DFT results

At the r²SCAN+D3(BJ) level, RhSbSe4 (space group C2/m) shows a mean atomic volume of 23 Å³/atom.
According to DFT-LDA, TaWS2Se2 (space group Pm) has a density of electronic states g(E) within roughly 0.4 eV on either side of the Fermi level of 0.373 states/eV per atom.
According to HSEsol, a thin (11-20)-oriented layer of SrGeF (thickness: approx. 8 Å, indexing: ordered cell) has a theoretical E_gap of 0.7 eV.
At the MACE-MPA-0 (machine-learned potential) level, Ba2HgAs2 (space group Cmc2_1) shows a formation energy from the elements of -0.9 eV/atom.
According to GGA-PBEsol, a neutral nitrogen-site vacancy in Ti3GeN (space group Cmcm) (pure-element reservoirs, 30-atom supercell) has an E_f of 4.7 eV.
At the N12 level, the (0001) surface of NiGeO3 (space group R-3) (13.6 Å slab) shows a magnetization M of 0.4 μB per atom.
According to PBEsol+SOC, the (101) surface of Co2CuAl3 (space group P4/mmm) (5.4 Å slab) has an E_surf of 2.5 J m-2.
According to SevenNet-0 (machine-learned potential), Y5P4S (space group I4/m) has a formation energy from the elements of -1.8 eV/atom.